Computed values

Compound; Space group; System; Theory; Remark; Result
TaVSi; Pnma; Al substituting for Si, 1 in 8; r2SCAN; -; density of states within about 0.4 eV of the Fermi level 0.385 states/eV per atom
YbNi₂As₂; Fmmm; -; HSE06; -; density of states within about 0.4 eV of the Fermi level 0.359 states/eV per atom
TiTaW2Co12; Amm2; Zr substituting for W (site 1 of 2), 1 in 4; PBEsol; -; density of states within about 0.4 eV of the Fermi level 1.072 states/eV per atom
Hf₃Rh₂CuGaAl₂; Cm; Sn_{Al} defect, substitution level 1/6; PBEsol; doubtful: the average over energy may be far from the value at the Fermi level itself, and can even change the other way; density of states within about 0.4 eV of the Fermi level 0.360 states/eV per atom
Au₃SnBiSb; Cmcm; -; TM; -; density of states within about 0.4 eV of the Fermi level 0.443 states/eV per atom
Nb2TiC3; C2/m; N substituting for C (site 1 of 2), 1 in 18; PBEsol; -; density of states within about 0.4 eV of the Fermi level 0.329 states/eV per atom
HfWSi; Pnma; Cr_{W} defect, substitution level 1/8; LDA; -; density of states within about 0.4 eV of the Fermi level 0.453 states/eV per atom
CaLaNi₄Ge₂; P6̄m2; -; HSE06; -; density of states within about 0.4 eV of the Fermi level 0.474 states/eV per atom
PtAg₃; Pm3̄m; Fe_{Ag} defect, 8.33% Fe substitution; HSE06; -; "density of states within about 0.4 eV of the Fermi level 0.218 states/eV per atom; spin polarisation near the Fermi level -5.17 %; net spin moment of the cell 3.805 μB; largest spin moment on one atom 3.610 μB"
LiIrGa₂; Fm3̄m; neutral Ga_{Li} defect, cell size N_atoms = 32; r2SCAN; -; density of states within about 0.4 eV of the Fermi level 0.381 states/eV per atom
Ga₂SnBi₂; I4/mmm; -; PBEsol; -; density of states within about 0.4 eV of the Fermi level 0.532 states/eV per atom
BaMgAgGe2; I-4m2; As substituting for Ge, 1 in 10; r2SCAN; -; density of states within about 0.4 eV of the Fermi level 0.245 states/eV per atom
ordered NbWS₂.₅Se₁.₅; Pm; As_{S} defect (site 2 of 5), substitution level 1/10; r²SCAN+rVV10; -; density of states within about 0.4 eV of the Fermi level 0.484 states/eV per atom
HfPd₅Al; P4/mmm; neutral Al_{Pd} defect (11-fold site), cell size N_atoms = 56; PBEsol; -; density of states within about 0.4 eV of the Fermi level 0.146 states/eV per atom
CaMnIn₄S₈; R3m; Ga_{In} defect (4-fold site), substitution level 1/8; HSEsol; not the ground state; "density of states within about 0.4 eV of the Fermi level 0.028 states/eV per atom; spin polarisation near the Fermi level 97.85 %; net spin moment of the cell 10 μB; largest spin moment on one atom 4.512 μB"
NbPt₅Cu₂; C2/m; neutral Nb_{Pt} defect (next to 4 Nb and 8 Pt), cell size N_atoms = 32; r2SCAN; -; density of states within about 0.4 eV of the Fermi level 0.565 states/eV per atom
Ti₃WAl₂C₂; P3m1; Mo_{Ti} defect (site 2 of 3), substitution level 1/12; r2SCAN; -; density of states within about 0.4 eV of the Fermi level 0.413 states/eV per atom
Pd2AuSn; P4/mmm; neutral Au-on-Pd antisite, 32-atom cell; PBEsol; -; density of states within about 0.4 eV of the Fermi level 0.505 states/eV per atom
Nb3Mn2Ru; P4/mmm; Hf substituting for Nb (next to 8 Mn and 6 Nb), 1 in 12; revTPSS; -; density of states within about 0.4 eV of the Fermi level 0.667 states/eV per atom
AuGa₂Se₄; P4̄2m; Ge_{Ga} defect, substitution level 1/8; TM; -; density of states within about 0.4 eV of the Fermi level 0.432 states/eV per atom
TiRh₄Zn₂Ge; P4/mmm; -; N12; -; density of states within about 0.4 eV of the Fermi level 0.359 states/eV per atom
Ba2RhAuN; P4/mmm; -; LAK; -; density of states within about 0.4 eV of the Fermi level 0.418 states/eV per atom
Ru₁₅Rh; Amm2; neutral Rh_{Ru} defect (site 11 of 11), cell size N_atoms = 48; PBEsol; -; density of states within about 0.4 eV of the Fermi level 0.817 states/eV per atom
K₄W₂OCl₁₀; Fmmm; Br_{Cl} defect (3-fold site), substitution level 1/20; LDA; -; density of states within about 0.4 eV of the Fermi level 0.609 states/eV per atom
MnCu₂Ga; P4/mmm; Pb_{Ga} defect, substitution level 1/8; r2SCAN; -; "density of states within about 0.4 eV of the Fermi level 0.370 states/eV per atom; spin polarisation near the Fermi level -4.41 %; net spin moment of the cell 0.148 μB; largest spin moment on one atom 3.729 μB"
CaCuIn₂; Cmcm; Zr_{Ca} defect, substitution level 1/8; r2SCAN; -; density of states within about 0.4 eV of the Fermi level 0.340 states/eV per atom
MnNi₁₄As; P4/mmm; -; PBEsol; -; "density of states within about 0.4 eV of the Fermi level 1.399 states/eV per atom; spin polarisation near the Fermi level -35.17 %; largest spin moment on one atom 3.048 μB"
Sc₂CuNi₅Ge; Cm; -; PBEsol; -; "density of states within about 0.4 eV of the Fermi level 0.650 states/eV per atom; energy of mixing from Sc2Ni6Ge and Sc2Cu6Ge in the C2/m structure 8.615 meV/atom"
Ni₃CuAl₄; Pmmm; neutral V_{Al} defect (next to 4 Cu and 4 Ni), cell size N_atoms = 32; r²SCAN+rVV10; -; density of states within about 0.4 eV of the Fermi level 0.363 states/eV per atom
V5B2Ge; I4/mcm; neutral O interstitial, 32-atom cell; PBEsol+U; -; density of states within about 0.4 eV of the Fermi level 0.437 states/eV per atom
Sr3MnN3; P63/m; -; HSE06; doubtful: the run may have ended in a false, metastable or unconverged electronic or spin state; "density of states within about 0.4 eV of the Fermi level 0.240 states/eV per atom; spin polarisation near the Fermi level 94.12 %"
Li₃CeBi₂; C2/m; -; r2SCAN; -; "density of states within about 0.4 eV of the Fermi level 1.157 states/eV per atom; spin polarisation near the Fermi level 92.68 %; largest spin moment on one atom 0.902 μB"